Calculated properties

Crystal, Space group, Theory, Remark, Heat of formation [eV atom⁻¹]
Rb3K3Te2SSe3, R3, r²SCAN, -, -1.07
orthorhombic SrCaPt2Ge2Si4, Amm2, MACE-MPA-0 (machine-learned potential), -, -0.64
trigonal Cu2Sn3, P-3m1, HSE06, doubtful: it includes the strain energy of another functional's geometry, 0.13
hexagonal ZrRu3Si2, P6/mmm, PET-OMat-S (machine-learned potential), -, -0.52
NiAgAl, Cmcm, PET-OMat-S (machine-learned potential), -, -0.29
rhombohedral LaYLuAlO6, R3, r²SCAN, -, -3.64
cubic CsNa2As, Fm-3m, GGA-PBEsol, -, -0.28
rhombohedral ordered Hg0.75Mg0.25Se, R3m, LDA, doubtful: it includes the strain energy of another functional's geometry, -0.44
ZrCu2Ga, Fm-3m, r2SCAN+SOC, -, -0.33
Bi3O4I, P4/mmm, LAK, doubtful: it includes the strain energy of another functional's geometry, -1.29
orthorhombic Cu2SnSSe2, Cmc2_1, LDA, doubtful: it includes the strain energy of another functional's geometry, -0.29
orthorhombic Ga3AlP3N, Pmm2, BLYP, doubtful: it includes the strain energy of another functional's geometry, -0.45